{"formula": "cubic SrTiO3", "sg": "Pm-3m", "xc": "PBE+U", "bulk modulus [GPa]": 166, "experiment": "bulk modulus = 176 GPa (298 K, isothermal)"}